When NaPdUSe3 [Cmcm] is calculated with r2SCAN meta-GGA, the effective mass of electrons is 2.20 m_e. When C14H14B2N2NiO8S4 [P-1] is calculated with r2SCAN+rVV10, the effective mass of electrons is 15.00 m_e. We ran r2SCAN+rVV10 on Ho2SiAt2 [R-3m] and found that its effective mass of electrons is 0.32 m_e. We ran r2SCAN+rVV10 on Cs2Li4SbAs [Pmm2] and found that its effective mass of electrons is 0.29 m_e. We ran r2SCAN+U+rVV10 on CsMgMoCl6 [P312] and found that its effective mass of electrons is 9.40 m_e. When ZrTiNi2Sn2 [Pm] is calculated with r2SCAN meta-GGA, the effective mass of electrons is 0.73 m_e. When K4ScNp3O12 [Im-3m] is calculated with r2SCAN meta-GGA, the effective mass of electrons is 3.20 m_e. We ran r2SCAN meta-GGA on K2AgGaF6 [Fm-3m] and found that its effective mass of electrons is 0.50 m_e.